DFT results

When an O atom (bonded to 2 In and 1 Ga; to 1 In, 2 Ga and 1 Zn without the defect; 1.65 Å from the defect) at an O vacancy (charge +2; the missing O was bonded to 3 In; nearest metals In at 1.9 Å, In at 2.3 Å, In at 2.3 Å, Ga at 3.0 Å and Ga at 3.5 Å) in non-crystalline InGaZnO4 formed by cooling at 3 kelvin per picosecond is calculated with LAK on r2SCAN geometries (remark: such values missed their lab check; a learned potential made the glass), the ¹⁷O C_Q is 5.64 MHz.